At the PBEsol level, A15 Cr3Pt shows a DOS near EF (about ±0.4 eV) of 1.359 states/eV per atom.
According to RPBE, BaCaTiNbO6 in P4mm has a DOS near EF (about ±0.4 eV) of 0.214 states/eV per atom.
According to PBE, a neutral As-on-Ti antisite in BaTi2As2O in P4/mmm (24-atom cell) has a DOS near EF (about ±0.4 eV) of 0.533 states/eV per atom.
At the r2SCAN+SOC level, Ga substituting for Si (site 1 of 2) in TaNbSi2C4 in P3m1 (1 in 8) shows a DOS near EF (about ±0.4 eV) of 0.317 states/eV per atom.
At the LDA level, Bi substituting for Sn (next to 6 S) in ZrSnS3Te in P3m1 (1 in 6) shows a DOS near EF (about ±0.4 eV) of 0.268 states/eV per atom.
At the r2SCAN level, Hf2CSi in Pmn21 shows a DOS near EF (about ±0.4 eV) of 0.415 states/eV per atom.
According to PBEsol, a Pd_Ag center in BaIrAgIn2 in I4mm (1-in-5 replacement) has a DOS near EF (about ±0.4 eV) of 0.603 states/eV per atom.
At the WC level, a Fe_Co center (site 3 of 3) in TaWCo4 in P-6m2 (dopant: Fe, 12.5%) shows a DOS near EF (about ±0.4 eV) of 1.344 states/eV per atom, an electron spin polarization in an energy window around EF of 1.60 %, a net spin magnetization integrated over the cell of 1.79 μB and a largest local spin magnetic moment μ_spin of 1.336 μB.
According to PBEsol, an O_i⁰ center in CuAu-type NaBi (32-atom simulation cell) has a DOS near EF (about ±0.4 eV) of 0.382 states/eV per atom.
At the r2SCAN+D3(BJ) level, a Mo_Nb⁰ center (site 2 of 2) in Nb2Mo4IrPt in Pm (32-atom simulation cell) shows a DOS near EF (about ±0.4 eV) of 0.971 states/eV per atom.
At the PBE level, CsCl-type MgRh in Pm-3m shows a DOS near EF (about ±0.4 eV) of 0.695 states/eV per atom.
At the PBEsol level, a v_Ti⁰ center (site 2 of 3) in a sheet of ZrTi3Te4P2 (20-atom simulation cell) shows a DOS near EF (about ±0.4 eV) of 0.522 states/eV per atom.
According to PBE+D3, alpha-SnO has a DOS near EF (about ±0.4 eV) of 0.030 states/eV per atom.
At the r2SCAN level, In3Te4 in R-3m shows a DOS near EF (about ±0.4 eV) of 0.221 states/eV per atom.
At the rev-vdW-DF2 level, a Sc_Ge⁰ center in ScAuGe in P63mc (36-atom simulation cell) (remark: doubtful: the average over energy may be far from the value at the Fermi level itself, and can even change the other way) shows a DOS near EF (about ±0.4 eV) of 0.292 states/eV per atom.
According to PBEsol, Ru4CuAg3 in R-3m has a DOS near EF (about ±0.4 eV) of 1.215 states/eV per atom and a mixing energy relative to RuCu and RuAg in the R-3m structure of 20.05 meV atom⁻¹.
According to PBE, Ni3Pt5GeSi7 in Pm has a DOS near EF (about ±0.4 eV) of 0.300 states/eV per atom and a mixing energy relative to Ni8GeSi7 and Pt8GeSi7 in the Pm structure of -2.056 meV atom⁻¹.
At the PBEsol level, K2Mg3Ga3 in R3m shows a DOS near EF (about ±0.4 eV) of 0.319 states/eV per atom.
At the PBE level, a Cl_C center (next to 3 Nb and 2 Ta) in TaNbC2 in P-6m2 (1-in-16 replacement) shows a DOS near EF (about ±0.4 eV) of 0.371 states/eV per atom.
According to PBE, a Mg_Sb⁰ center in Mg2Ir4GaSb in R-3m (32-atom simulation cell) has a DOS near EF (about ±0.4 eV) of 0.199 states/eV per atom.
According to LDA, an As_Si center (10-fold site) in CoNiSi4 in R-3m (dopant: As, 25%) has a DOS near EF (about ±0.4 eV) of 0.349 states/eV per atom.
According to r2SCAN, a v_Si⁰ center (next to 3 Ge, 2 Si, 1 Ta and 4 W) in Ta2W3Ge5Si5 in Cm (45-atom simulation cell) has a DOS near EF (about ±0.4 eV) of 0.250 states/eV per atom.
At the PBE level, a Ge_Al center in 211 MAX phase Nb2AlC (1-in-8 replacement) shows a DOS near EF (about ±0.4 eV) of 0.378 states/eV per atom.
According to PBE, a Se_Sb center (next to 3 B and 1 Ga) in GaBSb2 in R3m (1-in-14 replacement) has a DOS near EF (about ±0.4 eV) of 0.152 states/eV per atom.